breakdown of Ti(CH3)Cl already adsorbed on N/Ti-terminated TiN(100) into TiCl* and CH3* was studied in harmonic transition-state theory on rev-vdW-DF2 (remark: this method missed its lab check on barriers), where its log10(kf/s⁻¹) at 200 °C equals -4.4, its log10(kf/s⁻¹) at 300 °C equals -1.3, its log10(kf/s⁻¹) at 400 °C equals 0.9 and its log10 of the reverse rate constant in s⁻¹ at 300 °C, per site at unit coverages equals 10.6.
the surface reaction OH(ads) → H(ads) + O(ads) on W(110) was studied in harmonic transition-state theory on r2SCAN+rVV10//rev-vdW-DF2 (remark: the same calculation in rev-vdW-DF2 missed its lab check on barriers), where its log10(kf/s⁻¹) at 200 °C equals 8.9, its log10(kf/s⁻¹) at 300 °C equals 9.7, its log10(kf/s⁻¹) at 400 °C equals 10.2 and its log10 of the reverse rate constant in s⁻¹ at 300 °C, per site at unit coverages equals -3.3.
the bond-breaking step that turns adsorbed Al(CH3)F into adsorbed Al(CH3) plus fluorine adatom on Al/Co-terminated CoAl(110) was studied in harmonic transition-state theory on r2SCAN+rVV10//rev-vdW-DF2 (remark: the same calculation in rev-vdW-DF2 missed its lab check on barriers; the slab's lower magnetic state isn't used), where its log10(kf/s⁻¹) at 200 °C equals 7.5, its log10(kf/s⁻¹) at 300 °C equals 8.4, its log10(kf/s⁻¹) at 400 °C equals 9.1 and its log10 of the reverse rate constant in s⁻¹ at 300 °C, per site at unit coverages equals 11.5.
Within harmonic transition-state theory on RPBE//rev-vdW-DF2, the decomposition of surface-bound Al(N(CH3)3) to an adsorbed aluminum atom and adsorbed N(CH3)3 on the cobalt (0001) surface is found to have a log10(kf/s⁻¹) at 200 °C of 3.3, a log10(kf/s⁻¹) at 300 °C of 5.1, a log10(kf/s⁻¹) at 400 °C of 6.3 and a log10 of the reverse rate constant in s⁻¹ at 300 °C, per site at unit coverages of 12.9.
Within harmonic transition-state theory on optB88-vdW//rev-vdW-DF2, the CH3C(O)NC* + O* → CH2C(O)NC* + OH* step on the (111) surface of Ni (remark: the same calculation in rev-vdW-DF2 missed its lab check on barriers) is found to have a log10 of the forward rate constant in site⁻¹ s⁻¹ at 200 °C and unit coverages of 0.2, a log10 of the forward rate constant in site⁻¹ s⁻¹ at 300 °C and unit coverages of 2.3, a log10 of the forward rate constant in site⁻¹ s⁻¹ at 400 °C and unit coverages of 3.8 and a log10 of the reverse rate constant in s⁻¹ at 300 °C, per site at unit coverages of 11.4.
Within harmonic transition-state theory on rev-vdW-DF2, CH2CH* → CH2* + CH* on Ru(10-11) (remark: this method missed its lab check on barriers) is found to have a log10(kf/s⁻¹) at 200 °C of 5.4, a log10(kf/s⁻¹) at 300 °C of 6.8, a log10(kf/s⁻¹) at 400 °C of 7.7 and a log10 of the reverse rate constant in s⁻¹ at 300 °C, per site at unit coverages of -2.5.
Within harmonic transition-state theory on optB88-vdW//rev-vdW-DF2, *BBB → *B2 + *B on NiSi2(111) (Si-terminated) (remark: the same calculation in rev-vdW-DF2 missed its lab check on barriers; the surface itself rearranges) is found to have a log10(kf/s⁻¹) at 200 °C of 3.6, a log10(kf/s⁻¹) at 300 °C of 5.3 and a log10(kf/s⁻¹) at 400 °C of 6.6.
Within harmonic transition-state theory on r2SCAN+rVV10//rev-vdW-DF2, the reaction cyclo[CH2CH2CH2CH2CH2CH]* → cyclo[CH2CH2CH2CH2CHCH]* + H* on Si-terminated hexagonal MoSi2(10-11) (remark: the same calculation in rev-vdW-DF2 missed its lab check on barriers) is found to have a log10(kf/s⁻¹) at 200 °C of -0.7, a log10(kf/s⁻¹) at 300 °C of 1.7, a log10(kf/s⁻¹) at 400 °C of 3.4 and a log10 of the reverse rate constant in s⁻¹ at 300 °C, per site at unit coverages of -1.0.
Within harmonic transition-state theory on r2SCAN+rVV10//rev-vdW-DF2, the conversion of MoO2NCl* and H* to MoO2N* and HCl* on the mixed Mo–N termination of β-Mo2N(001) (remark: the same calculation in rev-vdW-DF2 missed its lab check on barriers; the program warned about an electronic state; only an estimate, as no saddle converged) is found to have a log10 of the forward rate constant in site⁻¹ s⁻¹ at 200 °C and unit coverages of -6.7, a log10 of the forward rate constant in site⁻¹ s⁻¹ at 300 °C and unit coverages of -2.8, a log10 of the forward rate constant in site⁻¹ s⁻¹ at 400 °C and unit coverages of -0.1 and a log10 of the reverse rate constant in s⁻¹ at 300 °C, per site at unit coverages of 13.1.
the reaction Al(CH3)Cl* → AlCl* + CH3* on Cu(111) was studied in harmonic transition-state theory on r2SCAN+rVV10//rev-vdW-DF2 (remark: the same calculation in rev-vdW-DF2 missed its lab check on barriers), where its log10(kf/s⁻¹) at 200 °C equals 3.9, its log10(kf/s⁻¹) at 300 °C equals 5.3, its log10(kf/s⁻¹) at 400 °C equals 6.3 and its log10 of the reverse rate constant in s⁻¹ at 300 °C, per site at unit coverages equals 9.2.
Within harmonic transition-state theory on rev-vdW-DF2, the reaction TiF3* → TiF2* + F* on Si-terminated C54-TiSi2(111) (remark: this method missed its lab check on barriers; the saddle has no imaginary mode on a rigid slab) is found to have a log10(kf/s⁻¹) at 200 °C of 6.1, a log10(kf/s⁻¹) at 300 °C of 7.2, a log10(kf/s⁻¹) at 400 °C of 8.0 and a log10 of the reverse rate constant in s⁻¹ at 300 °C, per site at unit coverages of 10.0.
Within harmonic transition-state theory on rev-vdW-DF2, the bond-breaking step that turns adsorbed Al(CH3)3F into adsorbed Al(CH3)3 plus fluorine adatom on Al/Rh-terminated RhAl(110) (remark: this method missed its lab check on barriers; only an estimate, as no saddle converged) is found to have a log10(kf/s⁻¹) at 200 °C of 10.4, a log10(kf/s⁻¹) at 300 °C of 10.6, a log10(kf/s⁻¹) at 400 °C of 10.7 and a log10 of the reverse rate constant in s⁻¹ at 300 °C, per site at unit coverages of 11.1.